Within r²SCAN, ZrBeSi (P6_3/mmc, No. 194) is found to have a logarithmic average phonon frequency ω_log of 30.1 meV and a λ⟨ω²⟩ (r2SCAN) of 169 meV².